At the HSE06 hybrid DFT level, V(Si)-Ga(Si) in Si (charge 0, spin 1/2, about Cs symmetry, nucleus: Si with 4 Si at 2.35 to 2.36 Å, 3.83 Å from the atom with the most spin, mean of 2 alike) shows a Voronoi spin population of the atom of 0.036 electrons, an integrated s spin density inside the atomic PAW sphere of 0.003 electrons, a p-orbital spin population in the atom's PAW sphere of 0.013 electrons and a d-orbital spin population in the atom's PAW sphere of 0.001 electrons.